DFT results

AuBe5-type ZrNi5 (F-43m) was studied in DFT-PBE, where its electronic density of states near the Fermi level (within about 0.2 eV) equals 1.167 states/eV per atom, its spin polarisation of the electronic states near the Fermi level equals -23.44 % and its largest local magnetic moment (spin contribution) equals 0.277 μ_B.
Within rev-vdW-DF2, AuGaO<sub>2</sub> (R3m, #160) (remark: doubtful) is found to have an electronic density of states near the Fermi level (within about 0.2 eV) of 0.311 states/eV per atom.
Hg<sub>5</sub>STe<sub>4</sub> (Cm, #8) (using the Cd<sub>5</sub>STe<sub>4</sub> cell parameters) was studied in DFT-PBEsol (remark: doubtful), where its electronic density of states near the Fermi level (within about 0.2 eV) equals 0.059 states/eV per atom.
Within DFT (LDA), InGa<sub>2</sub>As<sub>2</sub>Bi (P3m1, #156) (using the InGa<sub>2</sub>Sb<sub>2</sub>Bi cell parameters) is found to have an electronic density of states near the Fermi level (within about 0.2 eV) of 0.098 states/eV per atom.
Within DFT-PBE, TaN (P63mc) is found to have an electronic density of states near the Fermi level (within about 0.2 eV) of 0.212 states/eV per atom and an energy relative to the P-62m phase of 406.5 meV per atom.
NbTaC<sub>2</sub> (P4/mmm, #123) was studied in DFT-r2SCAN, where its electronic density of states near the Fermi level (within about 0.2 eV) equals 0.331 states/eV per atom and its ⟨v<sub>F</sub>⟩ equals 8.878 10⁵ m/s.
Within optB86b-vdW, PtNi3SiGe3 (Pm) is found to have an electronic density of states near the Fermi level (within about 0.2 eV) of 0.334 states/eV per atom.
A nanosheet of WReS<sub>4</sub> (in-plane uniaxial ε = -1%, ⊥ shortest lattice translation) was studied in DFT-PBE, where its electronic density of states near the Fermi level (within about 0.2 eV) equals 0.467 states/eV per atom.